First-principles data

When VGeP in P4/nmm, no. 129 (fixed TaGeP cell) is calculated with PET-MAD-S 1.6 (machine-learned potential), the lowest zone-centre optic mode frequency (negative when imaginary) is 79.65 cm^-1.
When MnIn in P4/mmm, no. 123 is calculated with MACE-MPA-0 (machine-learned potential), the lowest zone-centre optic mode frequency (negative when imaginary) is 129.8 cm^-1.
When ordered Mg<sub>0.6</sub>Zn<sub>0.2</sub>Cd<sub>0.2</sub> in Imm2, no. 44 (under 1 GPa) is calculated with r²SCAN, the lowest zone-centre optic mode frequency (negative when imaginary) is 38.92 cm^-1.
When In4NAs3 in Amm2 is calculated with r²SCAN, the lowest zone-centre optic mode frequency (negative when imaginary) is 39.20 cm^-1.
When Be3ZnSeTe3 in Pm (+2% biaxial strain in the (100) plane, other dimensions held) is calculated with r²SCAN, the lowest zone-centre optic mode frequency (negative when imaginary) is 59.25 cm^-1.
When V<sub>6</sub>Pd<sub>2</sub>CuAu in Amm2, no. 38 (uniaxial ε_[001] = -3%, ε<sub>⊥</sub> = 0) is calculated with GGA-PBEsol, the lowest zone-centre optic mode frequency (negative when imaginary) is 68.81 cm^-1.
We ran MACE-MPA-0 (machine-learned potential) on V<sub>2</sub>SiO<sub>5</sub> in I4<sub>1</sub>/amd, no. 141 (under uniaxial strain of -1.5% in the [001] direction) and found that its lowest zone-centre optic mode frequency (negative when imaginary) is 103.1 cm^-1.
We ran r²SCAN on Pb<sub>2</sub>IrRhN<sub>2</sub> in Pmmm, no. 47 and found that its lowest zone-centre optic mode frequency (negative when imaginary) is -36.09 cm^-1.